DFT results

| crystal | space group | system | theory | result |
|---|---|---|---|---|
| Pd2B | Pnnm | Cd_Pd center, 1 in every 16 substituted | LDA | average DOS within approximately ±0.4 eV of the Fermi level 0.252 states/eV per atom |
| LaPt3Al2 | Cmcm | neutral La_Al center, 24-atom simulation cell | PBEsol | average DOS within approximately ±0.4 eV of the Fermi level 0.456 states/eV per atom |
| Y4Se3O2 | C2/m | - | PBEsol | average DOS within approximately ±0.4 eV of the Fermi level 0.318 states/eV per atom |
| Ti3SiN2 | P6_3/mmc | Sn_Si center, 1 in every 8 substituted | r2SCAN | average DOS within approximately ±0.4 eV of the Fermi level 0.392 states/eV per atom |
| ordered Sr0.75Ca0.25Al2 | Cm | neutral V_Al center (site 1 of 4), 36-atom simulation cell | r²SCAN-L | average DOS within approximately ±0.4 eV of the Fermi level 0.496 states/eV per atom |
| Ca2Pt3InAl4 | P-4m2 | - | PBEsol | average DOS within approximately ±0.4 eV of the Fermi level 0.460 states/eV per atom |
| Mn6CN2 | P-31m | - | LDA | average DOS within approximately ±0.4 eV of the Fermi level 0.924 states/eV per atom; spin polarization near EF 15.93 %; maximum local spin moment 1.928 μB |
| Y6SiTe3S2 | C2/m | neutral Si-on-Te antisite (site 2 of 2), 36-atom cell | HSE12s | average DOS within approximately ±0.4 eV of the Fermi level 0.318 states/eV per atom |
| Mn6Co6WGe5 | P-62m | middle pair | PBEsol | average DOS within approximately ±0.4 eV of the Fermi level 0.913 states/eV per atom; spin polarization near EF -15.16 %; maximum local spin moment 2.564 μB |
| V2Ir3Pt3 | P-6m2 | - | PBEsol | average DOS within approximately ±0.4 eV of the Fermi level 0.851 states/eV per atom |
| Sc2CoSiGe | C2/m | Hf_Sc center (6-fold site), 1 in every 12 substituted | PBEsol | average DOS within approximately ±0.4 eV of the Fermi level 0.647 states/eV per atom |
| Sc2NiZn3 | R-3m | neutral Sc_Ni center, 24-atom simulation cell | TM | average DOS within approximately ±0.4 eV of the Fermi level 0.791 states/eV per atom |
| ordered Hf0.25Ti0.75MoC2 | P-1 | Si_C center (site 2 of 3), 1 in every 24 substituted | r2SCAN | average DOS within approximately ±0.4 eV of the Fermi level 0.299 states/eV per atom |
| Pt5SSe5Te4 | P3m1 | Bi substituting for Se (site 2 of 5), 1 in 15 | r²SCAN-L | average DOS within approximately ±0.4 eV of the Fermi level 0.308 states/eV per atom |
| Hf2TiPt9 | P4/mmm | neutral V_Pt center (site 3 of 4), 24-atom simulation cell | TM | average DOS within approximately ±0.4 eV of the Fermi level 0.434 states/eV per atom |
| Ba2Ir3O9 | I23 | - | BLYP | average DOS within approximately ±0.4 eV of the Fermi level 0.548 states/eV per atom |